Computed values

Calculations on a single W adatom on Ta(110) with Si in a quarter of its top layer with r²SCAN+rVV10 (remark: the adatom is metastable, as it's lower once it enters or rearranges the surface; the added element's arrangement is assumed) yield an exchange-reaction energy with a surface atom of -1.084 eV.
Calculations on a single Ru adatom on 3% biaxially tensile-strained Cu(100) with r²SCAN+rVV10 (remark: the adatom is metastable, as it's lower once it enters or rearranges the surface) yield an exchange-reaction energy with a surface atom of -0.652 eV.